{"compound": "L12 TaIr3", "space_group": "Pm-3m", "system": "Fe substituting for Ir, 1 in 24", "method": "DFT (PBEsol)", "density of states within about 0.4 eV of the Fermi level [states/eV per atom]": 0.474}
{"compound": "orthorhombic V₃C", "space_group": "Pmmn, orthorhombic", "system": "neutral vacant vanadium site (Va(V)) (15-fold site), simulation box of 32 atoms", "method": "DFT (r2SCAN)", "density of states within about 0.4 eV of the Fermi level [states/eV per atom]": 0.655}
{"compound": "orthorhombic Pd₈InSn₂", "space_group": "Immm, orthorhombic", "system": "neutral vacant tin site (Va(Sn)), simulation box of 33 atoms", "method": "hybrid DFT (HSE06)", "density of states within about 0.4 eV of the Fermi level [states/eV per atom]": 0.281}
{"compound": "211 MAX phase Nb₂AlC", "system": "molybdenum-on-aluminum substitution (Mo(Al)), on 1 of 8 sublattice sites", "method": "DFT (PBEsol)", "density of states within about 0.4 eV of the Fermi level [states/eV per atom]": 0.444}
{"compound": "orthorhombic MgLa₂Zn₃Ga₄", "space_group": "C222, orthorhombic", "system": "silicon-on-gallium substitution (Si(Ga)) (site 2 of 3), on 1 of 12 sublattice sites", "method": "hybrid DFT (HSE06)", "density of states within about 0.4 eV of the Fermi level [states/eV per atom]": 0.264}
{"compound": "Sc2FeAg", "space_group": "P4/mmm", "system": "neutral Ag interstitial, 32-atom cell", "method": "OFR2", "density of states within about 0.4 eV of the Fermi level [states/eV per atom]": 0.517}
{"compound": "monoclinic TiAl₃", "space_group": "C2/m, monoclinic", "system": "niobium-on-titanium substitution (Nb(Ti)), on 1 of 9 sublattice sites", "method": "r2SCAN+SOC", "density of states within about 0.4 eV of the Fermi level [states/eV per atom]": 0.499}
{"compound": "hexagonal ScAuSn", "space_group": "P6̄2m, hexagonal", "method": "hybrid DFT (HSE06)", "density of states within about 0.4 eV of the Fermi level [states/eV per atom]": 0.330}
{"compound": "Mg2Cd2Hg4Te7Se", "space_group": "I4mm", "method": "DFT (r2SCAN)", "density of states within about 0.4 eV of the Fermi level [states/eV per atom]": 0.423}
{"compound": "tetragonal TiV₂Sn", "space_group": "P4₂/mmc, tetragonal", "method": "OFR2", "density of states within about 0.4 eV of the Fermi level [states/eV per atom]": 1.410}
{"compound": "tetragonal Ca₂AgIn₅", "space_group": "I4/mmm, tetragonal", "system": "neutral indium self-interstitial (Inᵢ), simulation box of 32 atoms", "method": "hybrid DFT (HSE06)", "density of states within about 0.4 eV of the Fermi level [states/eV per atom]": 0.360}
{"compound": "monoclinic Ti₁₀PdSb₅", "space_group": "C2, monoclinic", "method": "DFT (LDA)", "density of states within about 0.4 eV of the Fermi level [states/eV per atom]": 1.028}
{"compound": "orthorhombic NbRh", "space_group": "Pmma, orthorhombic", "system": "cadmium-on-rhodium substitution (Cd(Rh)) (site 1 of 2), on 1 of 12 sublattice sites", "method": "DFT (PBEsol)", "density of states within about 0.4 eV of the Fermi level [states/eV per atom]": 0.852}
{"compound": "MgSc2Sn2", "space_group": "P4/mbm", "system": "neutral Mg vacancy, 30-atom cell", "method": "MGGAC", "density of states within about 0.4 eV of the Fermi level [states/eV per atom]": 0.500}
{"compound": "Fe2Ni7", "space_group": "P-31m", "method": "HSEsol", "remark": "doubtful: the cells may be in different spin or electronic states, so their differences needn't come from the stated change", "density of states within about 0.4 eV of the Fermi level [states/eV per atom]": 0.371, "spin polarisation near the Fermi level [%]": -50.03, "largest spin moment on one atom [μB]": 3.277}
{"compound": "monoclinic Ta₂NbIn₂S₆", "space_group": "C2, monoclinic", "method": "DFT (LDA)", "density of states within about 0.4 eV of the Fermi level [states/eV per atom]": 0.267}
{"compound": "Y6NiIn2", "space_group": "P-62m", "system": "Ta substituting for Y (14-fold site), 1 in 18", "method": "r2SCAN+SOC", "density of states within about 0.4 eV of the Fermi level [states/eV per atom]": 1.132}
{"compound": "VCuAl", "space_group": "I4mm", "system": "neutral V vacancy, 27-atom cell", "method": "OFR2", "density of states within about 0.4 eV of the Fermi level [states/eV per atom]": 0.504}
{"compound": "tetragonal La₂Ni₄GeSi₃", "space_group": "P4̄m2, tetragonal", "method": "DFT (r2SCAN)", "density of states within about 0.4 eV of the Fermi level [states/eV per atom]": 0.599}
{"compound": "Zn3GaO4", "space_group": "I-42m", "method": "hybrid DFT (HSE06)", "density of states within about 0.4 eV of the Fermi level [states/eV per atom]": 0.089}
{"compound": "rhombohedral Fe₆Co", "space_group": "R3̄m, rhombohedral", "method": "GAM", "density of states within about 0.4 eV of the Fermi level [states/eV per atom]": 0.628, "spin polarisation near the Fermi level [%]": -55.48, "largest spin moment on one atom [μB]": 2.683}
{"compound": "Th3P4-type Np3As4", "space_group": "I-43d", "system": "Si substituting for As, 1 in 16", "method": "DFT (PBEsol)", "density of states within about 0.4 eV of the Fermi level [states/eV per atom]": 2.475, "spin polarisation near the Fermi level [%]": 83.45, "net spin moment of the cell [μB]": 37.12, "largest spin moment on one atom [μB]": 3.019}
{"compound": "monoclinic Fe₈Au", "space_group": "C2/m, monoclinic", "method": "DFT (r2SCAN)", "density of states within about 0.4 eV of the Fermi level [states/eV per atom]": 0.572, "spin polarisation near the Fermi level [%]": -54.11, "largest spin moment on one atom [μB]": 2.764}
{"compound": "monoclinic Sc₅Sb₃PSe", "space_group": "Cm, monoclinic", "method": "DFT (r2SCAN)", "density of states within about 0.4 eV of the Fermi level [states/eV per atom]": 0.282, "energy of mixing from Sc5Sb4Se and Sc5P4Se in the I4/m structure [meV/atom]": 33.44}